DFT results

DFT (r2SCAN) predicts that MoPt2Ag (space group P4/mmm) has a DOS near EF (about ±0.4 eV) of 0.564 states/eV per atom.

PET-OMat-S (machine-learned potential) predicts that Ti5Ru6Al (001) (space group Immm) (12.9-Å-thick slab) has a surface energy σ of 2.63 J/m².

AM05 predicts that V2Pt (101) (space group I4/mmm) (12.9-Å-thick slab) has an electron work function of 4.05 eV.

DFT (r2SCAN) predicts that TiCoNiGa (110) (space group F-43m) (8.2-Å-thick slab) has a DOS near EF (about ±0.2 eV) of 0.452 states/eV per atom, a spin polarization ratio near the Fermi energy of 19.79 % and a highest spin magnetic moment among all atomic sites of 1.235 Bohr magnetons.